Computed values

Within DFT-r2SCAN, LaNiBi2 (P4/nmm) (face: (1 1 1)) is found to have a contribution of {111} to the surface area of the equilibrium crystal shape (ECS) of 9 %.